DFT results

With r2SCAN+rVV10, we obtain for In3AsSe3 (No. 8) a net magnetic moment of 0.00 μB per atom. Calculations on imiterite (Ag2HgS2) (P21/c) with rev-vdW-DF2 yield a net magnetic moment of 0.00 μB per atom. With DFT-r2SCAN, we obtain for Y5AgTe4 (No. 87) a net magnetic moment of 0.00 μB per atom. Calculations on Ba3Sn4Bi (No. 140) with r2SCAN+rVV10 yield a net magnetic moment of 0.00 μB per atom.